Calculated properties

Formula, Symmetry, Case, Method, Surface energy σ [J m-2]
Zr4CoPd, P4/mcc, "(110) surface, 9.1 Å film", DFT-PBEsol, 1.7